{"formula": "reduced-density amorphous InGaZnO4 (ρ = 5.24 g cm⁻³)", "case": "Zn atom (bonded to 4 O; 2.19 Å from the defect) at an O vacancy holding two H (charge +2; as one H on metal and a hydroxyl; the missing O was bonded to 2 In and 2 Zn; nearest metals In at 2.0 Å, In at 2.2 Å, Zn at 2.2 Å, Zn at 2.3 Å and Ga at 3.4 Å)", "xc": "r2SCAN", "remark": "not checked against measurements; a learned potential made the glass; without the cell's charged background, about 0.2 eV higher per unit of positive charge; with the core hole its sign may differ", "initial-state Zn 1s binding-energy shift (relative to its element's mean in the defect-free film) [eV]": 0.31, "initial-state Zn 1s binding-energy shift (relative to the same atom without the defect) [eV]": 0.38}